DFT results

At the r2SCAN meta-GGA level, tetragonal AuCsF4 in P4/mmm shows an atomic volume of 20 A^3/atom.

According to SevenNet-l3i5 (machine-learned potential), Al5Ga3As8 in Pmm2 has an atomic volume of 24 A^3/atom.